{"formula": "amorphous InGaZnO4 (cooled at 3 K/ps)", "case": "O atom (of a hydroxyl; neighbours Zn at 1.94 Å (which has 4 O), In at 2.11 Å (5 O); H at 0.990 Å; 0.99 Å from the defect) at interstitial H (charge +1; as a hydroxyl; nearest metals Zn at 2.5 Å, In at 2.6 Å, Ga at 2.9 Å, Zn at 2.9 Å and Zn at 3.1 Å)", "xc": "LAK on r²SCAN geometries", "remark": "such values missed their lab check; a learned potential made the glass; includes a lasting rearrangement of the glass", "C_Q(¹⁷O) [MHz]": -4.72, "asymmetry ηQ of the quadrupole coupling tensor": 0.38}
{"formula": "a-InGaO (In:Ga = 3:1)", "case": "O atom (bonded to 3 In and 1 Ga; 2.73 Å from the defect) at an O vacancy holding one H (charge -1; as H on metal; the missing O was bonded to 2 In and 2 Ga; nearest metals Ga at 2.0 Å, In at 2.2 Å, In at 2.4 Å, Ga at 2.5 Å and Ga at 3.3 Å)", "xc": "DFT-r2SCAN", "remark": "such values missed their lab check; a learned potential made the glass; it may ionize in a larger cell; metals trap two of the electrons, and in HSE06 such forms are almost never as stable as charge +1; includes a lasting rearrangement of the glass", "C_Q(¹⁷O) [MHz]": -2.58, "asymmetry ηQ of the quadrupole coupling tensor": 0.63}
{"formula": "a-InGaZnO (In:Ga:Zn = 2:1:1)", "case": "O atom (bonded to 3 In and 1 Zn; 3.20 Å from the defect) at interstitial H (charge +1; as a hydroxyl; nearest metals Ga at 2.3 Å, Zn at 2.5 Å, In at 2.7 Å, Ga at 2.7 Å and Zn at 2.8 Å)", "xc": "HSE06 on r²SCAN geometries", "remark": "such values missed their lab check; a learned potential made the glass", "C_Q(¹⁷O) [MHz]": 2.40}
{"formula": "a-InGaZnO (In:Ga:Zn = 10:1:1)", "case": "O atom (bonded to 3 In and 1 Ga at 1.99 to 2.58 Å), quenched sample no. 3, free of defects", "xc": "LAK on r²SCAN geometries", "remark": "such values missed their lab check; a learned potential made the glass", "C_Q(¹⁷O) [MHz]": 2.42}
{"formula": "amorphous In-Ga-Zn oxide (In:Ga:Zn = 1:3:2)", "case": "O atom (bonded to 1 In, 2 Ga and 1 Zn; 3.34 Å from the defect) at an O vacancy holding two H (charge +2; as one H on metal and a hydroxyl; the missing O was bonded to 1 Ga and 3 Zn; nearest metals Ga at 1.7 Å, Zn at 2.1 Å, Zn at 2.2 Å, Zn at 2.7 Å and Ga at 3.0 Å)", "xc": "LAK on r²SCAN geometries", "remark": "such values missed their lab check; a learned potential made the glass; includes a lasting rearrangement of the glass", "C_Q(¹⁷O) [MHz]": 3.47}
{"formula": "a-InGaZnO (In:Ga:Zn = 4:1:1)", "case": "O atom (bonded to 1 In, 1 Ga and 1 Zn; 3.30 Å from the defect) at interstitial H (charge +1; as a hydroxyl; nearest metals In at 2.7 Å, Ga at 2.7 Å, In at 2.7 Å, In at 2.8 Å and In at 2.9 Å)", "xc": "HSE06 on r²SCAN geometries", "remark": "such values missed their lab check; a learned potential made the glass", "C_Q(¹⁷O) [MHz]": 5.76}
{"formula": "a-InGaZnO (In:Ga:Zn = 2:3:1)", "case": "O atom (bonded to 2 Ga and 1 Zn at 1.84 to 1.98 Å), quenched sample no. 2, free of defects", "xc": "LAK on r²SCAN geometries", "remark": "such values missed their lab check; a learned potential made the glass", "C_Q(¹⁷O) [MHz]": 5.63}
{"formula": "a-InGaZnO (In:Ga:Zn = 1:4:1)", "case": "O atom (bonded to 1 In and 2 Ga; to 1 In and 3 Ga without the defect; 2.64 Å from the defect) at an O vacancy holding two H (charge +2; as one H on metal and a hydroxyl; the missing O was bonded to 3 Ga; nearest metals Ga at 1.8 Å, Ga at 2.4 Å, Ga at 2.8 Å, Ga at 2.9 Å and Ga at 3.1 Å)", "xc": "HSE06 on r²SCAN geometries", "remark": "such values missed their lab check; a learned potential made the glass", "C_Q(¹⁷O) [MHz]": 3.69}
{"formula": "a-InGaZnO (In:Ga:Zn = 1:1:2)", "case": "O atom (bonded to 1 In, 1 Ga and 1 Zn; 3.18 Å from the defect) at interstitial H (charge -1; as a hydroxyl; nearest metals Ga at 2.5 Å, Zn at 2.8 Å, In at 2.9 Å, Ga at 3.0 Å and Zn at 3.3 Å)", "xc": "HSE06 on r²SCAN geometries", "remark": "such values missed their lab check; a learned potential made the glass; metals trap two of the electrons, and in HSE06 such forms are almost never as stable as charge +1; includes a lasting rearrangement of the glass", "C_Q(¹⁷O) [MHz]": 4.07}
{"formula": "a-GaZnO (Ga:Zn = 1:1)", "case": "O atom (bonded to 2 Ga and 1 Zn; 2.69 Å from the defect) at an O vacancy holding one H (charge -1; as H on metal; the missing O was bonded to 3 Ga; nearest metals Ga at 1.8 Å, Ga at 1.9 Å, Ga at 2.3 Å, Zn at 3.1 Å and Zn at 3.2 Å)", "xc": "HSE06 on r²SCAN geometries", "remark": "such values missed their lab check; a learned potential made the glass; metals trap two of the electrons, and in HSE06 such forms are almost never as stable as charge +1", "C_Q(¹⁷O) [MHz]": 3.43}
{"formula": "amorphous In-Ga oxide (In:Ga = 1:1)", "case": "O atom (bonded to 2 In and 1 Ga; 2.92 Å from the defect) at an O vacancy holding one H (charge -1; as H on metal; the missing O was bonded to 4 In; nearest metals In at 2.1 Å, In at 2.3 Å, In at 2.3 Å, In at 2.6 Å and Ga at 3.1 Å)", "xc": "HSE06 on r²SCAN geometries", "remark": "such values missed their lab check; a learned potential made the glass; it may ionize in a larger cell; metals trap two of the electrons, and in HSE06 such forms are almost never as stable as charge +1; the sign means little, as η is near 1", "C_Q(¹⁷O) [MHz]": -3.32}
{"formula": "amorphous form of In₂O₃", "case": "O atom (bonded to 3 In at 2.05 to 2.11 Å), quenched sample no. 3, free of defects", "xc": "LAK on r²SCAN geometries", "remark": "such values missed their lab check; a learned potential made the glass", "C_Q(¹⁷O) [MHz]": 4.55}
{"formula": "a-InGaZnO (In:Ga:Zn = 1:1:4)", "case": "O atom (bonded to 1 Ga and 2 Zn; 2.03 Å from the defect) at an O vacancy (charge +2; the missing O was bonded to 1 Ga and 3 Zn; nearest metals Zn at 2.2 Å, Zn at 2.4 Å, Ga at 2.4 Å, Zn at 2.6 Å and Ga at 3.1 Å)", "xc": "DFT-r2SCAN", "remark": "such values missed their lab check; a learned potential made the glass", "C_Q(¹⁷O) [MHz]": 4.25, "asymmetry ηQ of the quadrupole coupling tensor": 0.56}
{"formula": "amorphous In-Ga-Zn oxide (In:Ga:Zn = 3:1:2)", "case": "O atom (bonded to 2 In, 1 Ga and 1 Zn; 3.53 Å from the defect) at interstitial H (charge +1; as a hydroxyl; nearest metals Zn at 2.3 Å, Ga at 2.4 Å, Zn at 2.7 Å, In at 2.8 Å and Ga at 2.9 Å)", "xc": "DFT-r2SCAN", "remark": "such values missed their lab check; a learned potential made the glass", "C_Q(¹⁷O) [MHz]": 2.01, "asymmetry ηQ of the quadrupole coupling tensor": 0.84}
{"formula": "a-InZnO (In:Zn = 1:3)", "case": "O atom (bonded to 2 In and 2 Zn; 3.51 Å from the defect) at interstitial H (charge -1; as H on metal; nearest metals Zn at 1.7 Å, Zn at 1.8 Å, In at 2.7 Å, Zn at 2.7 Å and Zn at 2.9 Å)", "xc": "HSE06 on r²SCAN geometries", "remark": "such values missed their lab check; a learned potential made the glass; usually not the lowest form at this charge", "C_Q(¹⁷O) [MHz]": 2.09}
{"formula": "amorphous In-Ga oxide (In:Ga = 1:5)", "case": "O atom (bonded to 3 In and 1 Ga at 1.84 to 2.55 Å), defect-free, quenched sample 2", "xc": "HSE06 on r²SCAN geometries", "remark": "such values missed their lab check; a learned potential made the glass", "C_Q(¹⁷O) [MHz]": 2.66}
{"formula": "amorphous In-Ga-Zn oxide (In:Ga:Zn = 4:2:3)", "case": "O atom (bonded to 1 In and 2 Zn; to 1 In, 1 Ga and 2 Zn without the defect; 2.80 Å from the defect) at an O vacancy holding one H (charge +1; as H on metal; the missing O was bonded to 1 In, 1 Ga and 1 Zn; nearest metals Ga at 1.9 Å, Zn at 2.3 Å, In at 2.6 Å, Zn at 3.0 Å and In at 3.5 Å)", "xc": "DFT-r2SCAN", "remark": "such values missed their lab check; a learned potential made the glass", "C_Q(¹⁷O) [MHz]": 3.68, "asymmetry ηQ of the quadrupole coupling tensor": 0.63}
{"formula": "amorphous In-Ga-Zn oxide (In:Ga:Zn = 3:1:1)", "case": "O atom (bonded to 3 In; 3.39 Å from the defect) at an O vacancy (charge +2; the missing O was bonded to 3 In; nearest metals In at 2.1 Å, In at 2.2 Å, In at 2.3 Å, In at 3.2 Å and In at 3.3 Å)", "xc": "DFT-r2SCAN", "remark": "such values missed their lab check; a learned potential made the glass", "C_Q(¹⁷O) [MHz]": 5.79, "asymmetry ηQ of the quadrupole coupling tensor": 0.36}
{"formula": "a-GaZnO (Ga:Zn = 1:5)", "case": "O atom (bonded to 4 Zn; 3.27 Å from the defect) at an O vacancy (charge 0; the missing O was bonded to 4 Zn; nearest metals Zn at 1.4 Å, Zn at 1.9 Å, Zn at 1.9 Å, Ga at 3.3 Å and Zn at 3.5 Å)", "xc": "DFT-r2SCAN", "remark": "such values missed their lab check; a learned potential made the glass", "C_Q(¹⁷O) [MHz]": 2.30, "asymmetry ηQ of the quadrupole coupling tensor": 0.60}
{"formula": "amorphous In-Ga oxide (In:Ga = 1:2)", "case": "O atom (bonded to 1 In and 2 Ga; 3.19 Å from the defect) at interstitial H (charge -1; as H on metal; nearest metals In at 1.8 Å, Ga at 2.1 Å, Ga at 3.1 Å, Ga at 3.4 Å and Ga at 3.7 Å)", "xc": "LAK on r²SCAN geometries", "remark": "such values missed their lab check; a learned potential made the glass; usually not the lowest form at this charge", "C_Q(¹⁷O) [MHz]": 4.99}
{"formula": "amorphous Ga2O3", "case": "O atom (bonded to 4 Ga; to 3 Ga without the defect; 3.40 Å from the defect) at an O vacancy (charge +2; the missing O was bonded to 3 Ga; nearest metals Ga at 2.1 Å, Ga at 2.4 Å, Ga at 3.0 Å, Ga at 3.2 Å and Ga at 3.5 Å)", "xc": "DFT-r2SCAN", "remark": "such values missed their lab check; a learned potential made the glass; the structure isn't a minimum in HSE06; includes a lasting rearrangement of the glass", "C_Q(¹⁷O) [MHz]": 3.75, "asymmetry ηQ of the quadrupole coupling tensor": 0.71}
{"formula": "amorphous In-Ga-Zn oxide (In:Ga:Zn = 2:2:1)", "case": "O atom (bonded to 1 In, 1 Ga and 1 Zn at 1.81 to 2.04 Å), defect-free, quenched sample 5", "xc": "r²SCAN with semicore states", "remark": "such values missed their lab check; a learned potential made the glass", "C_Q(¹⁷O) [MHz]": 6.31}
{"formula": "a-InGaZnO (In:Ga:Zn = 5:1:6)", "case": "O atom (bonded to 2 In, 1 Ga and 1 Zn; 2.96 Å from the defect) at interstitial H (charge +1; as a hydroxyl; nearest metals Zn at 2.6 Å, Ga at 2.7 Å, Zn at 2.8 Å, Zn at 2.8 Å and In at 2.9 Å)", "xc": "LAK on r²SCAN geometries", "remark": "such values missed their lab check; a learned potential made the glass", "C_Q(¹⁷O) [MHz]": -0.95}
{"formula": "amorphous In-Ga-Zn oxide (In:Ga:Zn = 1:3:6)", "case": "O atom (bonded to 4 Zn at 1.98 to 2.35 Å), defect-free, quenched sample 3", "xc": "r²SCAN with semicore states", "remark": "such values missed their lab check; a learned potential made the glass; the sign means little, as η is near 1", "C_Q(¹⁷O) [MHz]": 2.49}
{"formula": "a-InZnO (In:Zn = 1:2)", "case": "O atom (bonded to 2 In and 2 Zn; 3.81 Å from the defect) at interstitial H (charge +1; as a hydroxyl; nearest metals Zn at 2.4 Å, Zn at 2.6 Å, Zn at 2.6 Å, In at 2.7 Å and In at 2.8 Å)", "xc": "HSE06 on r²SCAN geometries", "remark": "such values missed their lab check; a learned potential made the glass", "C_Q(¹⁷O) [MHz]": 2.42}
{"formula": "a-InZnO (In:Zn = 2:1)", "case": "O atom (bonded to 4 In at 2.14 to 2.33 Å), quenched sample no. 2, free of defects", "xc": "r²SCAN with semicore states", "remark": "such values missed their lab check; a learned potential made the glass", "C_Q(¹⁷O) [MHz]": 1.28}